Simulation summary

- PdSe₂ (Pa3̄), (100) surface, 9.3 Å thin film: PBE density of states within about 0.2 eV of the Fermi level 0.406 states/eV per atom
- PbSnSi₃CGe₄ (Cm), (010) surface, 7.8 Å thin film: r²SCAN density of states within about 0.2 eV of the Fermi level 0.254 states/eV per atom
- FeB4 (Pnnm), (010) surface, 10.5 Å film: r²SCAN density of states within about 0.2 eV of the Fermi level 0.237 states/eV per atom
- WGeSi (Cmcm), (010) surface, 16.1 Å thin film: r²SCAN density of states within about 0.2 eV of the Fermi level 0.403 states/eV per atom
- Hf₂Si, (101)-cut slab, thickness ≈ 10 Å, Al substituted for the outermost Si: PBE density of states within about 0.2 eV of the Fermi level 0.780 states/eV per atom
- ZrTi₂CN₂ (I4/mmm), (110) surface, 4.4 Å thin film: r²SCAN density of states within about 0.2 eV of the Fermi level 0.493 states/eV per atom
- CoFeB₂ (Pmn2₁): PBE density of states within about 0.2 eV of the Fermi level 0.591 states/eV per atom, spin polarisation near the Fermi level -65.83 %, largest spin moment on one atom 1.288 μB
- SnPt₂Li (P6₃/mmc): PBE density of states within about 0.2 eV of the Fermi level 0.400 states/eV per atom
- AgCa, (001)-cut slab, thickness ≈ 14 Å, Au substituted for the outermost Ag: PBEsol density of states within about 0.2 eV of the Fermi level 0.601 states/eV per atom
- 2H-TaS₂ (P6₃/mmc), two-dimensional structure, 1-layer: LDA density of states within about 0.2 eV of the Fermi level 0.753 states/eV per atom
- ordered W₀.₄Mo₀.₆, (100)-cut slab, ~13 Å slab cut parallel to the {211} planes of the cubic parent structure: PBEsol density of states within about 0.2 eV of the Fermi level 0.745 states/eV per atom
- CsFe2SiAs (I4mm): PBEsol density of states within about 0.2 eV of the Fermi level 0.843 states/eV per atom, spin polarisation near the Fermi level -67.17 %, largest spin moment on one atom 1.338 μB
- AgSc, (110)-cut slab, thickness ≈ 10 Å, Zn substituted for the outermost Sc: RPBE density of states within about 0.2 eV of the Fermi level 0.532 states/eV per atom
- Ge₂SiC (P3m1), (112̄0) surface, 3.5 Å thin film: PBEsol density of states within about 0.2 eV of the Fermi level 0.121 states/eV per atom
- WTiCN (P3m1), (112̄0) surface, 5.7 Å thin film: LDA density of states within about 0.2 eV of the Fermi level 0.676 states/eV per atom
- WNbGeSi₃ (Amm2): optB88-vdW density of states within about 0.2 eV of the Fermi level 0.266 states/eV per atom
- CdGeP₂ (R3m): PBEsol density of states within about 0.2 eV of the Fermi level 0.260 states/eV per atom
- Ag (Fm-3m), (111) surface, 9.6 Å film: PBEsol density of states within about 0.2 eV of the Fermi level 0.311 states/eV per atom
- orthorhombic PtSi, (010) surface, 5.4 Å thin film: LDA density of states within about 0.2 eV of the Fermi level 0.406 states/eV per atom
- AlFe₃, (110)-cut slab, thickness ≈ 8 Å, Li substituted for the outermost Fe: PBE density of states within about 0.2 eV of the Fermi level 0.711 states/eV per atom, spin polarisation near the Fermi level -24.29 %, largest spin moment on one atom 2.190 μB
- PdSn (Pnma), (010) surface, 4.0 Å film: PBE (remark: doubtful) density of states within about 0.2 eV of the Fermi level 0.329 states/eV per atom
- Heusler FeCo2In (Fm-3m), (110) surface, 4.2 Å film: PBEsol density of states within about 0.2 eV of the Fermi level 1.259 states/eV per atom, spin polarisation near the Fermi level -52.46 %, largest spin moment on one atom 2.641 μB
- AlCuAg (Imm2): r²SCAN density of states within about 0.2 eV of the Fermi level 0.206 states/eV per atom, mean Fermi velocity 11.71 10⁵ m/s
- MnSe2, (001) film, about 9 Å thick: r²SCAN (remark: not the ground state) density of states within about 0.2 eV of the Fermi level 0.485 states/eV per atom, spin polarisation near the Fermi level -3.19 %, largest spin moment on one atom 3.531 μB